Calculated properties

We ran PBEsol on randomly placed Al atoms on Si sites in TiSi2 (Fddd) (2.9 per 100 lattice sites, or 4% of the Si sites) and found that its N(E_F) is 0.41 states/(eV atom).
When C_Al in wurtzite aluminum nitride (net spin 0 μB at charge +1 and 1 μB at charge 0) is calculated with r²SCAN (remark: such values missed their lab check), the relaxation energy in charge state +1, from the equilibrium geometry of charge state 0 is 1.26 eV.
We ran PBEsol ΔSCF on r2SCAN+rVV10 geometries on a Cl atom (bonded to Ta of the surface) of reacted GaCl3 (split into Cl2Ga (on Ta) and Cl (on Ta)) on distorted form of the adsorbate-free c-TaN(100) surface (coverage 0.65 per nm²) (remark: its lab check passed, but had no case like this; the thin slab distorts; the surface is metastable, as it has a lower form; the slab is probably too thin, so it may be 0.4 eV off; other products may be lower) and found that its Cl 2p3/2 binding energy (referenced to the Fermi level, calibrated to one measured line) is 198.38 eV.
When the etch step (*Ge)3Ge(CH3) + HF(g) → (*Ge)2GeF(CH3) + *GeH (HF breaking the Ge-Ge back bond) on Ge(111) capped by a monolayer of H, one on each topmost Ge (1.25 nm² cell) is calculated with transition-state theory on ωB97M-V//r2SCAN+rVV10 (remark: r2SCAN+rVV10 missed its lab check on barriers), the log10 r (r in s⁻¹ per free site) from the gas phase at 1 Torr, 25 °C is -31.4, the log10 r (r in s⁻¹ per free site) from the gas phase at 1 Torr, 250 °C is -16.7, the log10 r (r in s⁻¹ per free site) from the gas phase at 1 Torr, 600 °C is -8.9 and the log10 of the kinetic constant in s⁻¹ for the adsorbed molecule passing over the barrier at 25 °C is -24.1.
When a H_i-H_i pair in rhombohedral perovskite lanthanum aluminate (charge +2, Ci symmetry, local vibrational mode: the highest of 5, shared by the defect's H and H) is calculated with HSE06 at r2SCAN's lattice, the wave number within the harmonic approximation is 3492 cm-1.
When a H_i-Mo_In pair in cubic indium oxide (on the In site with 6 O neighbours at a mean 2.19 Å, net spin 1 μB at charge +3 and 2 μB at charge +2) is calculated with HISS (remark: the pair isn't bound at some charges), the mass-weighted structural difference ΔQ = (Σ m_i ΔR_i²)^½ between charge states +3 and +2 is 2.13 amu^½ Å and the largest atomic displacement between the +3 and +2 charge states is 0.20 Å.
We ran ωB97M-V/C-PCM//B3LYP-D4 on the hydrolysis of the Si-Si bond in SiH(SiH3)2-SiH3 (a cluster model of silicon) in aqueous solution (1 further explicit water, in pure water, direct path with no adduct) (remark: this method missed its lab check; a structure keeps a stray imaginary mode) and found that its free energy of the activated complex relative to the isolated reactants, Si-O bond forming as the Si-Si bond breaks with H transfer, 25 °C is 166.1 kJ mol⁻¹.
We ran optB86b-vdW on r2SCAN geometries on W impurity in OsAl (Pm-3m) (rich limits set by the pure elements or spontaneous vacancies, ignoring other compounds) (remark: the same calculation in r2SCAN missed its lab check) and found that its Os-rich equilibrium activation enthalpy of diffusion via V_Al, with its most stable site as the zero of energy is 7.41 eV and its equilibrium E_a for Al-vacancy-assisted diffusion from the ground-state site, Al-rich is 8.15 eV.
We ran PBEsol on the band of the C-C stretch of CH bonded to two C and Ir (mixed with the bend of CH bonded to two C and Ir; skeletal bend at Ir bonded to two C and 9 Ir; the lower in wavenumber of 2 such; one mode per cell) at the reacting site before the step C5H5* + H* → CpH (earlier: CpH dissociates at a bond to H) on Ir(111) (clean) (1.0 nm² cell) (remark: such values missed their lab check in r2SCAN+rVV10) and found that its wave number (harmonic) is 970 cm-1.
When the second transition state in the aqueous cleavage of the Sc-O bond of Sc(OH)F(H2O)-OSc(OH)2(H2O) (a cluster model of Sc2O3) by HF (3 further explicit waters, etchant at 1 mol/L, a path on which the metal first binds the new group; at this point: Sc-O breaks) is calculated with ωB97M-V/SMD//B3LYP-D4, the bond order (Wiberg) of the Sc–O linkage to the departing fragment is 0.06.
When an O atom (bonded to 1 Ga and 3 Zn; to 1 Ga and 2 Zn without the defect; 2.87 Å from the defect) at interstitial H (charge +1; as a hydroxyl; nearest metals In at 2.5 Å, Zn at 2.5 Å, Zn at 2.5 Å, Ga at 2.8 Å and Zn at 3.1 Å) in InGaZnO4 in the amorphous phase is calculated with HSE06 on r2SCAN geometries (remark: such values missed their lab check; a learned potential made the glass), the ¹⁷O C_Q is 3.89 MHz.
When an ordered monolayer of the thiol C11H22S (R-SH → RS* + ½ H2, R = undec-10-enyl) on bare Au(111) (5.49 molecules per nm², 2 per cell) is calculated with BEEF-vdW on rev-vdW-DF2 geometries (remark: this kind of calculation missed its lab check; without the metal adatoms that real thiolates bind; such changes were mostly too negative; without the herringbone reconstruction), the work function difference (coated minus uncoated) is -0.91 eV.
We ran PBEsol on HSE06 geometries on Si-site vanadium in zinc blende Si0.5Ge0.5 (an ordered alloy, charge -1, spin 1, about Td symmetry, nucleus: V with 4 Ge at 2.47 Å, part of the defect and with the most spin) and found that its site spin magnetisation (Voronoi-cell integration) is 2.016 electrons.
We ran harmonic transition-state theory on optB88-vdW//rev-vdW-DF2 on the reaction CH3C(C)C(CH)CH3* → CH3C(C)C(C)CH3* + H* on Al/Ru-terminated RuAl(110) (remark: the same calculation in rev-vdW-DF2 missed its lab check on barriers) and found that its log10 of the rate constant of the forward reaction in s⁻¹ at 200 °C is 12.0, its log10 of the rate constant of the forward reaction in s⁻¹ at 300 °C is 12.2, its log10 of the rate constant of the forward reaction in s⁻¹ at 400 °C is 12.4 and its log10 of the reverse rate constant in s⁻¹ at 300 °C, per site at unit coverages is 8.8.
When tetragonal P42/nmc HfO2 with Lu substituting 6.25% of the cation sites and charge-compensating vacancies on 1.56% of the O sites (clamped to the polar phase's (111) plane at -2% biaxial strain, in its own lowest orientation, one quasi-random Hf30Lu2O63 cell) is calculated with PBEsol (remark: the same calculation in r2SCAN+rVV10 missed its lab check; the tetragonal cell is distorted, and is tetragonal only on average), the ΔE relative to the polar Pca2_1 film is 20.1 meV per formula unit.
We ran ωB97X-D3(BJ) on the gas-phase insertion Al(CH3CH(CH3)O)(CH3)2 + GeH2 → Al(CH3CH(CH3)O)(GeH2CH3)(CH3) and found that its reaction entropy change ΔS at 298 K and a pressure of 1 bar is -172.8 J/(mol K) and its reaction zero-point energy change ΔE_ZPE is 17.6 kJ mol⁻¹.
When SiH2I2* dissociation into SiHI2* and H* on the Si-terminated (112) surface of tetragonal WSi2 with 5.6 preadsorbed I atoms per nm² (1.24 nm² cell) is calculated with harmonic transition-state theory on RPBE//rev-vdW-DF2 (remark: the surface itself rearranges; the layer rearranges into a higher form than its reference, and a lower one may exist; the layer has a lower arrangement that the search missed; the barrier may be too high, as the path starts above the reactants' lowest state; may include a further rebuilding of the surface; a lower path, on which other bonds change too, may exist), the log10 of the reverse rate constant in s⁻¹ at 300 °C, per site at unit coverages is -5.9.
We ran r2SCAN+rVV10 on the band of the rock of CH3 bonded to Ge (2 modes per cell) at the reacting site before the step CH3* + H* → CH4(g) (at two bonded surface atoms (Ge-CH3 and Ge-H)) on Si(110) covered with hydrogen except at the reacting site (1.3 nm² cell) and found that its harmonic band position averaged over modes with intensities as weights is 788 cm-1 and its harmonic wavenumber after deuteration (H → D) is 597 cm-1.
We ran r2SCAN-D4/SMD//B3LYP-D4 on the aqueous cleavage of the Si-O bond of Si(OH)2F-OSiH3 (a cluster model of SiO2) by H3PO4 (4 further explicit waters, etchant at 1 mol/L, associative path) (remark: this method missed its lab check; the change with temperature is unreliable) and found that its log10 of the pseudo-first-order Eyring rate constant per bond in s⁻¹ at 80 °C and 1 mol/L etchant is 2.8 and its log10 of the pseudo-first-order Eyring rate constant per bond in s⁻¹ at 160 °C and 1 mol/L etchant is 2.7.
When gaseous SnBr4 (name: tin tetrabromide) is calculated with binary-encounter-Bethe (BEB) theory on Hartree-Fock orbitals with an ωB97M-V threshold (remark: this method missed its lab check), the total electron-impact ionization cross section at the peak is 18.5 Å².
When one H2O molecule on free-standing graphene with a trivacancy (dissociated and chemisorbed) is calculated with r2SCAN+rVV10 (remark: bonds of the sheet break open; one such state, which may not be the lowest), the largest sheet-atom displacement is 0.83 Å.
When a Zn atom (neighbours O at 1.94, 1.96, 1.99 and 2.01 Å; nearest metal Zn at 3.01 Å) in amorphous gallium-zinc oxide (2:1 Ga:Zn) (defect-free, quenched sample 4) is calculated with HSE06 ΔSCF on r2SCAN geometries (remark: not checked against measurements; a learned potential made the glass), the Zn 2p chemical shift in binding energy, referenced to the average of all Zn sites in the defect-free film is -0.31 eV.
When Si_i in alpha-tin monoxide is calculated with DD-RSH-CAM, the nearest-neighbour Si–O distance, charge state +2 is 1.73 Å.
We ran r2SCAN ΔSCF on C on O's site next to Zr on Al's site in α-Al2O3 (R-3c) (charge -1, atom: C with 3 Al at 1.86 to 1.95 Å and 1 Zr at 1.96 Å, part of the defect) (remark: such values missed their lab check; less sure, as charge may have moved towards the hole) and found that its C 1s core-level shift with respect to C_Al in the +1 charge state is -12.91 eV and its final-state contribution to the C 1s core-level shift relative to C on the Al site in charge state +1 is -0.89 eV.
We ran r²SCAN on Hf_i in amorphous W50Si20N30 (relaxed from the largest voids, mean over sites) (remark: a learned potential made the glass) and found that its q_Bader(Hf) at the energy minimum is 1.84 e, its volume enclosed by the zero-flux surfaces around Hf at its equilibrium site is 11.9 Å3, its magnetic moment of Hf at its equilibrium site is 0 μB and its first-neighbour distance of the Hf atom at its local energy minimum is 2.12 Å.
When a Li_Be-Li_Be pair in bromellite (beryllium oxide) (in its lowest form at each charge) is calculated with DD-r2SCAN (remark: not checked against measurements), the minimum principal component of the elastic dipole tensor, charge state -1, Fermi level at the valence band maximum (positive for expansion) is 5.3 eV, the intermediate principal component of the defect elastic dipole in charge state -1, Fermi energy at the valence-band maximum, positive for a defect that expands the host is 19.3 eV and the P_1 in the -1 charge state for E_F = E_v (elastic dipole principal values ordered P_1 ≥ P_2 ≥ P_3, positive for dilatation of the crystal) is 19.6 eV.
We ran LDA on wurtzite Al0.75Sc0.25N carrying Si on the cation sublattice at 4.17% site occupancy and C on the anion sublattice at 4.17% site occupancy (stress-free, one quasi-random Al34Sc12Si2C2N46 cell, uniform polarization reversal through the layered hexagonal structure) (remark: the same calculation in r2SCAN+rVV10 missed its lab check; real films switch at far lower fields) and found that its intrinsic coercive field from the maximum slope of the switching path, forward is 13.0 MV/cm and its theoretical intrinsic coercivity from the steepest slope of the polarization-reversal path, backward is 11.9 MV/cm.
We ran r2SCAN+rVV10 on the etch step *GaF + HF(g) → *GaF-F + H (on 1 As) (HF splitting its H-F bond; once the site has reacted with 1 HF) on bare (110) surface of In0.5Ga0.5As (1.46 nm² cell) (remark: the alloy is an ordered stand-in) and found that its transition-state shift in the cell's outward dipole moment, referenced to the surface before the step is -0.03 e Å and its shift in the cell's outward dipole moment in the adsorbed-product state, referenced to the surface before the step is -0.01 e Å.
We ran HSE06 + one-dimensional multiphonon theory on a vacancy of Ga next to interstitial H in zinc-blende GaAs (F-43m) (net spin 1 μB at charge -1 and 0 μB at charge -2) (remark: from an extrapolated curve; other routes probably dominate; such values missed their lab check badly, and real capture can be far faster) and found that its σ_p (direct multiphonon, 300 K, q = -2) is 1.1e-16 cm², its σ_p (direct multiphonon, 150 K, q = -2) is 3.3e-18 cm², its σ_p (direct multiphonon, 450 K, q = -2) is 8.8e-16 cm², its hole capture coefficient C_p at 300 K by direct multiphonon capture, initial charge state -2 is 1.6e-09 cm³/s and its E_a of the hole-capture cross-section σ_p(T) around 300 K (initial charge state q = -2) is 0.14 eV.
We ran PBEsol on r2SCAN geometries on vacancy-assisted Cu migration in RhAl (rhodium aluminide) (Pm-3m) (on Rh's site, paired with a vacancy of Rh, rich limits set by the pure elements or spontaneous vacancies, ignoring other compounds) (remark: the same calculation in r2SCAN missed its lab check; an upper bound; diffusion in real samples may be far faster) and found that its diffusion activation energy at the equilibrium vacancy concentration under Rh-rich conditions is 5.33 eV and its diffusion activation energy at the equilibrium vacancy concentration under Al-rich conditions is 3.39 eV.
When the reactant complex of the gas-phase ligand exchange Sn(N(CH3)2)4 + Zn(C2H5)2 → Sn(N(CH3)2)3(C2H5) + Zn(N(CH3)2)(C2H5) (singlet) is calculated with PBE0-D3(BJ)//ωB97X-D3(BJ) (remark: not checked against measurements), the ΔH(298 K) relative to separated reactants is -49.0 kJ mol⁻¹.
We ran DD-r2SCAN on a H_i-Ta_Hf pair in monoclinic hafnium oxide (P21/c) (in its lowest form at each charge) (remark: the supercell may bias an open shell's anisotropy; not checked against measurements) and found that its sensitivity of the defect formation energy to biaxial tensile strain in the (001) plane, charge state -1, electron chemical potential at the VBM is -83 meV/% and its strain coefficient of the formation energy for uniaxial stress along [100], tension positive, charge state q = -1, E_F = VBM is -68 meV/%.